With r2SCAN with HSE06 band edges, we obtain for B on Al's site in ScAl7N8 (Cm) (an ordered alloy, on the 4b site with 4 N neighbours at a mean 1.89 Å) (remark: a charge may not be stable; a further charge may be stable) a highest stable charge of 0.00 e and a lowest stable charge of -1 e.

Calculations on Ga-site Sn paired with a native O interstitial (Sn_Ga–O_i) in β-Ga2O3 (q = -1, sites: O (3 Ga at 1.84–1.94 Å) and Ga (6 O at 1.94–2.07 Å)) with DFT-r2SCAN yield a Bader charge of O (one atom 1.2 Å from the defect's centre) of -1.29 e, a Bader charge of O (one atom 1.3 Å from the defect's centre) of -1.31 e, a Bader charge of Ga (one atom 1.9 Å from the defect's centre) of 1.95 e, a Bader charge of Ga (one atom 2.5 Å from the defect's centre) of 1.97 e, a Bader charge of O (one atom 2.6 Å from the defect's centre) of -1.32 e and a Bader charge of O (mean over 3 atoms 2.7 Å from the defect's centre) of -1.30 e.

Calculations on oxygen interstitial close to the amorphous Al2O3/amorphous InGaZnO4 interface (0.8 Å into the amorphous InGaZnO4 from interface 1, bonded to 1 O at charge +2, bonded to 1 Al + 1 Ga + 1 Zn at charge -2) with HISS (remark: one site in one model; shallow levels aren't counted; includes a wider rearrangement of the stack; the defect moves or rebonds away from this site) yield a stable charge with the Fermi level at the VBM of amorphous InGaZnO4 of 2 e and a stable charge with the Fermi level at the CBM of amorphous InGaZnO4 of -2 e.

With LAK on r2SCAN geometries, we obtain for a Ga atom (bonded to 4 O; 3.76 Å from the defect) at an O vacancy holding one H (charge -1; as H on metal; the missing O was bonded to 2 In and 1 Ga; nearest metals Ga at 1.7 Å, In at 1.9 Å, Ga at 3.3 Å, Zn at 3.6 Å and In at 3.7 Å) in amorphous InGaZnO4 of low density (4.75 g/cm³) (remark: such values missed their lab check; a learned potential made the glass; it may ionize in a larger cell; metals trap two of the electrons, and in HSE06 such forms are almost never as stable as charge +1) a quadrupole coupling C_Q of ⁷¹Ga of -27.5 MHz.

With r2SCAN+rVV10, we obtain for the etch step (*N)2(*NH)Si(OH) + HF(g) + HF(g) → (*N)2(*NH)SiF + HF(g) + H2O(g) (HF replacing OH, with a second HF as the proton's relay) on β-Si3N4(0001) with 6.0 OH and 6.0 NH per nm² (1.50 nm² cell) (remark: the surface is metastable, as it has a lower form) a change in the cell's outward dipole (after the step, with any gaseous product gone, from the surface before the step) of 0.04 e Å.

Calculations on Hf-site Ru (Ru_Hf) in zircon-type HfO4Si with r2SCAN with HSE06 band edges yield a zero phonon line (electron capture at charge 0) of 4.30 eV, a relaxation energy (electron capture at charge 0) of 1.13 eV, a mean phonon energy (electron capture at charge 0) of 88 meV, a lower bound on the Huang Rhys factor (electron capture at charge 0) of 12.9, a classical barrier to nonradiative capture (electron capture at charge 0) of 2.20 eV and an emission width at 300 K (electron capture at charge 0) of 0.77 eV.

Calculations on an O atom (bonded to 1 In, 1 Ga and 1 Zn at 1.83 to 2.14 Å) in In-Ga-Zn oxide (amorphous, 1:1:2 metal atomic ratio) (defect-free, melt-quenched sample 5) with r2SCAN with semicore states (remark: such values missed their lab check; a learned potential made the glass) yield a quadrupole coupling C_Q of ¹⁷O of 5.44 MHz.

Calculations on the reaction [C2H3O2]* + Ru(tmm)(CO)3 → [C2H3O2]Ru(tmm)(CO)2* + CO (Ru(tmm)(CO)3 = tricarbonyl(trimethylenemethane)ruthenium) at a full inhibitor layer of acetic acid (bound by AcOH → C2H3O2* + ½ H2; 6.8 per nm²) on Co(0001) (clean surface) (1.47 nm² supercell) with optB88-vdW//r2SCAN+rVV10 (remark: not checked against measurements; the separated products may be too high) yield a reaction energy (from the separated reactants to the separated products) of 0.82 eV.

Calculations on gaseous BiBr2 (name: bismuth dibromide) with ωB97X-D3(BJ) yield a harmonic wavenumber (mode 1 of 3 in ascending order) of 72 cm-1, a harmonic wavenumber (mode 2 of 3 in ascending order) of 238 cm-1 and a harmonic wavenumber (mode 3 of 3 in ascending order) of 248 cm-1.

Calculations on a pair of neutral F and Ge atoms in vacuum (zero of energy at infinitely separated atoms, lowest electronic state obtained) with scalar-relativistic MP2 (remark: not checked against measurements) yield an interaction energy (0.45 Å apart) of 783.9 eV, an interaction energy (0.5 Å apart) of 572.7 eV, an interaction energy (0.6 Å apart) of 325.2 eV, an interaction energy (0.7 Å apart) of 195.7 eV, an interaction energy (0.8 Å apart) of 117.3 eV and an interaction energy (0.9 Å apart) of 66.82 eV.

Calculations on Mo(CO)6 adsorbed on Si(100)-(2×1), with one OH and one H on each dimer, and every OH on the same side of the row (coverage 0.85 per nm², intact) with r2SCAN+rVV10 (remark: not checked against measurements) yield an adsorption energy (negative if bound) of -0.48 eV.

Calculations on a Cl interstitial (Cl_i) in Ni (Fm-3m) (ferromagnetic, p(Cl2) = 1 bar, assuming no compound formation) with RPBE (remark: not checked against measurements) yield a log10 of the solubility in Cl atoms per host atom (100 °C) of -68.8, a log10 of the solubility in Cl atoms per host atom (400 °C) of -40.3 and a log10 of the solubility in Cl atoms per host atom (800 °C) of -27.1.